Zr2SiSb3 in P-4m2
functional: SevenNet-l3i5 (machine-learned potential)
volume: 22.4 Å³ per atom

Zr2AlC in R-3m
functional: r2SCAN
volume: 17.3 Å³ per atom

VTa2NbC4 in Cmmm
functional: HSE12s
volume: 10.4 Å³ per atom

Y3As2 in R-3m
functional: PET-OMat-S (machine-learned potential)
volume: 27.9 Å³ per atom

AlB2N3 in Cm, pressurized to 7.5 GPa
functional: r²SCAN+rVV10
volume: 8.3 Å³ per atom

Mg2Zr2Zn in I4/mmm
functional: PBEsol
volume: 20.1 Å³ per atom

Sc2Ir in I4/mmm
functional: PBEsol
volume: 19.5 Å³ per atom

BaAgN2 in P4/mmm
functional: SevenNet-l3i5 (machine-learned potential)
volume: 18.6 Å³ per atom

MgNiSi in P4/nmm
functional: AM05
volume: 14.9 Å³ per atom

Nb2Pt in I4/mcm, +0.8% equibiaxial strain in (001)
functional: PBEsol
volume: 17.5 Å³ per atom

Ba2Al4Si3Sn in P-4m2
functional: HSE06
volume: 23.2 Å³ per atom

Cs2TeSOF4 in Cm
functional: SevenNet-l3i5+D3(BJ) (machine-learned potential)
volume: 22.5 Å³ per atom

TiV2 in Cmmm
functional: r²SCAN+SOC
volume: 14.6 Å³ per atom

Sr2MgAl2In in Cm
functional: MACE-MPA-0 (machine-learned potential)
volume: 27.9 Å³ per atom

YGe2TaO8 in I-4
functional: PET-MAD-S 1.6 (machine-learned potential)
volume: 10.6 Å³ per atom

YCoAl5 in P4/mmm
functional: HSE06
volume: 17.0 Å³ per atom